First-principles data

| formula | symmetry | case | theory | remark | result |
|---|---|---|---|---|---|
| baddeleyite-type HfO2 | - | tantalum–carbon complex (Ta_Hf–C_O), charge 0, spin 1/2, on the O site with 4 Hf at a mean 2.20 Å, about C1 symmetry, nucleus: C with 1 Ta at 2.03 Å and 3 Hf at 2.25 to 2.34 Å, part of the defect and with the most spin | DFT-HSE06 | this charge is never the stable one | principal ¹³C hyperfine value (smallest in size) -26.9 MHz; principal ¹³C hyperfine value (middle in size) -29.9 MHz; principal ¹³C hyperfine value (largest in size) 144 MHz; core-polarization part of the isotropic ¹³C hyperfine coupling -67.9 MHz |
| amorphous In-Zn-O with In:Zn = 1:2 | - | O atom (bonded to 1 In and 3 Zn; 2.74 Å from the defect) at interstitial H (charge -1; as H on metal; nearest metals Zn at 1.6 Å, In at 1.8 Å, Zn at 2.4 Å, Zn at 2.9 Å and Zn at 3.1 Å) | HSE06 on r²SCAN geometries | such values missed their lab check; a learned potential made the glass; usually not the lowest form at this charge | quadrupole coupling C_Q of ¹⁷O -1.09 MHz |
| O diffusion into the Pd(111) surface | - | most weakly bound O adatom at a coverage of 10.1 atoms/nm² (6 per cell), the rest remaining adsorbed, from its most stable surface site to its most stable subsurface site within 2.15 Å of the surface | r²SCAN+rVV10 + harmonic transition-state theory on rescaled rev-vdW-DF2 geometries and vibrations | not checked against measurements; the highest saddle may be that of a move along the surface; rough, as the saddle is mainly a motion of other atoms; the saddle leads to a state with another adatom moved | log10 of the rate constant in s⁻¹ (200 °C) 4.8; log10 of the rate constant in s⁻¹ (300 °C) 6.3; log10 of the rate constant in s⁻¹ (400 °C) 7.3 |
| clean (111) surface of rhodium | - | Mo atom (in Cl3MoO; bonded to O and 3 Cl, and to 3 Rh of the surface) of the adsorbed product of the step MoOCl4 → MoOCl3* + Cl*, coverage 1.01 × 10¹⁴ cm⁻² | RPBE ΔSCF on r²SCAN+rVV10 geometries | its lab check passed, but had no case like this; its calibration, in a metal, may not carry over; the product may have lower forms; less sure for a transition metal in a compound | core-level Mo 3d5/2 binding energy (from the Fermi level, calibrated to one measured line) 229.17 eV |
| hydroxylated α-cristobalite SiO2(101) (single silanols, 4.9 OH/nm²) | - | reaction Sn-O-H* + ZrCl4 → Sn-O-ZrCl3* + HCl (next cycle's ligand exchange; following O-H* + SnCl4 → O-SnCl3* + HCl and then O-SnCl3* + H2O → O-SnCl2(OH)* + HCl and then O-SnCl2(OH)* + H2O → O-SnCl(OH)2* + HCl and then O-SnCl(OH)2* + H2O → O-Sn(OH)3* + HCl; the grafted Sn is bonded to one O and one OH of the surface), computational cell spanning 1.63 nm^2 | transition-state theory on RPBE//r²SCAN+rVV10 | r2SCAN+rVV10 missed its lab check on barriers; a lower path may exist; the starting surface has a lower form | log10 of the rate constant of crossing the barrier in s⁻¹ (from the adsorbed state, 100 °C) 1.0; log10 of the rate constant of crossing the barrier in s⁻¹ (from the adsorbed state, 200 °C) 3.6; log10 of the rate constant of crossing the barrier in s⁻¹ (from the adsorbed state, 300 °C) 5.3; log10 of the rate constant of crossing the barrier in s⁻¹ (from the adsorbed state, 400 °C) 6.6 |
| Sc/H co-doped Hf0.5Zr0.5O2 (antipolar o-phase, Pbca, 3.12% Sc on cation sites, 1.56% H on anion sites) | - | zero pressure, one Zr16Hf15ScO63H SQS | r²SCAN+rVV10 | not checked against measurements | shortest edge of the pseudocubic cell 5.011 Å; middle edge of the pseudocubic cell 5.068 Å; longest edge of the pseudocubic cell 5.236 Å |
| Ta5N6 | P63/mcm | Ti migration by the interstitial mechanism | DFT-r2SCAN | - | Bader charge of Ti (at the transition state) 1.69 e; magnetic moment of Ti (at the transition state) 0.73 μB; relaxation volume (at the transition state) 12.8 Å³; shortest Ti-N distance (at the transition state) 1.89 Å |
| diamond cubic Si | Fd-3m | Cl on Si's site, charge 0, spin 1/2, about C1 symmetry, nucleus: Si with 4 Si at 2.35 to 2.36 Å, 3.63 Å from the atom with the most spin | r²SCAN on HSE06 geometries | may be spin-contaminated; the isotropic part lacks core polarization | isotropic ²⁹Si hyperfine coupling a -41.3 MHz; axial ²⁹Si hyperfine coupling b (A∥ = a + 2b) -3.35 MHz |
| (111) face of bare platinum | - | ordered monolayer of the alcohol C18H38O (R-OH → RO* + ½ H2, R = octadecyl) | optB88-vdW on rev-vdW-DF2 geometries | not checked against measurements; a small difference, which magnifies errors | reaction energy per added molecule (on going from 3.75 to 4.28 per nm², negative if favourable) -1.1 eV; reaction energy per added molecule (on going from 4.28 to 5.00 per nm², negative if favourable) -1.4 eV |
| missing nitrogen atom with 2 added hydrogen atoms near the GaN(0001)/Al2O3 interface | - | 1.5 Å from the Al2O3/Ga-face GaN(0001) interface (interface 1), on the GaN side | DFT-r2SCAN | one site in one model; the defect moves or rebonds away from this site; includes a wider rearrangement of the stack; not checked against measurements | binding energy (positive if bound) relative to 2 separate atoms of interstitial H 5.1 Å into the GaN (Fermi level at the CBM of GaN) 3.02 eV |
| Nb | Im-3m, no. 229 | vacancy-assisted potassium migration, substituting for Nb, as a complex with a vacant Nb site | DFT-r2SCAN | - | Bader charge of K (at the transition state) 0.45 e; magnetic moment of K (at the transition state) 0 μB; relaxation volume (at the transition state) 4.0 Å³; shortest K-Nb distance (at the transition state) 2.99 Å |
| the reaction Mo(acac)3* + O* → Mo(CH3C(O)CC(CH3)O)(acac)2* + OH* on Mo(110) precovered with 6.8 O per nm² | - | 1.75 nm² cell, acac: acetylacetonate | RPBE//rev-vdW-DF2 | close to its periodic image, so may depend on the cell's size; the clean surface's cell may differ in width | energy of the transition state less that on the clean surface, both relative to the gas 2.82 eV |